{"compound": "amorphous Zr16.1Ti9.7Nb6.5O67.7", "method": "r²SCAN+rVV10", "remark": "a learned potential made the glass", "ρ [g cm⁻³]": 5.009, "modulus of elasticity [GPa]": 125, "average cation coordination": 6.28, "avg. bond length [Å]": 2.057, "energy of formation [eV per atom]": -3.38}
{"compound": "amorphous Al25.4Mg14.4Ti2.5O57.6", "method": "a learned potential", "ρ [g cm⁻³]": 2.960, "atomic density [atoms/nm³]": 85.70, "mean coordination of the cations": 4.547}
{"compound": "amorphous Ge30Sb21S49", "method": "r²SCAN+rVV10", "remark": "a learned potential made the glass", "ρ [g cm⁻³]": 3.983, "modulus of elasticity [GPa]": 27.5, "CN_avg": 2.82, "avg. bond length [Å]": 2.432, "energy of formation [eV per atom]": -0.155}
{"compound": "amorphous Si63B37 oxide", "method": "r²SCAN+rVV10", "remark": "a learned potential made the glass", "ρ [g cm⁻³]": 2.085, "average cation coordination": 3.62, "avg. bond length [Å]": 1.541, "energy of formation [eV per atom]": -2.82}
{"compound": "amorphous (Zr0.83Si0.17)O2", "method": "r²SCAN+rVV10", "remark": "a learned potential made the glass", "ρ [g cm⁻³]": 5.003, "modulus of elasticity [GPa]": 127, "average cation coordination": 6.06, "avg. bond length [Å]": 2.078, "energy of formation [eV per atom]": -3.54}
{"compound": "amorphous Si26.4Ba7.1Zr2.1O64.3", "method": "r²SCAN+rVV10", "remark": "a learned potential made the glass", "ρ [g cm⁻³]": 3.215, "modulus of elasticity [GPa]": 57.4, "average cation coordination": 4.76, "avg. bond length [Å]": 2.031, "energy of formation [eV per atom]": -3.10}
{"compound": "amorphous Si28.9B10.1O37.2N23.8", "method": "r²SCAN+rVV10", "remark": "a learned potential made the glass", "ρ [g cm⁻³]": 2.451, "modulus of elasticity [GPa]": 115, "average cation coordination": 3.74, "avg. bond length [Å]": 1.624, "energy of formation [eV per atom]": -2.03}
{"compound": "amorphous Si23.9B13Al5O25N33.1", "method": "r²SCAN+rVV10", "remark": "a learned potential made the glass", "ρ [g cm⁻³]": 2.583, "modulus of elasticity [GPa]": 153, "average cation coordination": 3.72, "avg. bond length [Å]": 1.649, "energy of formation [eV per atom]": -1.74}
{"compound": "amorphous Hf55Lu45 oxynitride with 50% N", "method": "r²SCAN+rVV10", "remark": "a learned potential made the glass", "ρ [g cm⁻³]": 9.810, "modulus of elasticity [GPa]": 141, "average cation coordination": 5.62, "avg. bond length [Å]": 2.196, "energy of formation [eV per atom]": -2.70}
{"compound": "amorphous Si41Te59", "method": "r²SCAN+rVV10", "remark": "a learned potential made the glass", "ρ [g cm⁻³]": 4.253, "modulus of elasticity [GPa]": 21.9, "CN_avg": 2.83, "avg. bond length [Å]": 2.514, "energy of formation [eV per atom]": 0.0338}
{"compound": "amorphous La21.2Pb16.5Hf4.7O57.6", "method": "r²SCAN+rVV10", "remark": "a learned potential made the glass", "ρ [g cm⁻³]": 7.408, "modulus of elasticity [GPa]": 58.5, "average cation coordination": 5.28, "avg. bond length [Å]": 2.369, "energy of formation [eV per atom]": -2.85}
{"compound": "amorphous Ga12.6Si9.8W7Zn5.6O65", "method": "r²SCAN+rVV10", "remark": "a learned potential made the glass", "ρ [g cm⁻³]": 4.516, "modulus of elasticity [GPa]": 60.0, "average cation coordination": 4.36, "avg. bond length [Å]": 1.813, "energy of formation [eV per atom]": -2.27}
{"compound": "amorphous germanium-antimony-selenium (6 at.% Ge, 17 at.% Sb and 77 at.% Se)", "method": "r²SCAN+rVV10", "remark": "a learned potential made the glass", "ρ [g cm⁻³]": 4.686, "modulus of elasticity [GPa]": 15.1, "CN_avg": 2.34, "avg. bond length [Å]": 2.495, "energy of formation [eV per atom]": -0.0685}
{"compound": "amorphous germanium-silicon-tellurium-selenium (20 at.% Ge, 6 at.% Si, 34 at.% Te and 40 at.% Se)", "method": "r²SCAN+rVV10", "remark": "a learned potential made the glass", "ρ [g cm⁻³]": 4.582, "modulus of elasticity [GPa]": 15.4, "CN_avg": 2.55, "avg. bond length [Å]": 2.491, "energy of formation [eV per atom]": -0.115}
{"compound": "amorphous Si31.4B2.4O66.3", "method": "r²SCAN+rVV10", "remark": "a learned potential made the glass", "ρ [g cm⁻³]": 2.191, "modulus of elasticity [GPa]": 62.9, "average cation coordination": 3.94, "avg. bond length [Å]": 1.606, "energy of formation [eV per atom]": -2.94}
{"compound": "amorphous germanium-arsenic-tellurium (10 at.% Ge, 5 at.% As and 85 at.% Te)", "method": "r²SCAN+rVV10", "remark": "a learned potential made the glass", "ρ [g cm⁻³]": 5.507, "modulus of elasticity [GPa]": 17.9, "CN_avg": 2.39, "avg. bond length [Å]": 2.748, "energy of formation [eV per atom]": 0.0959}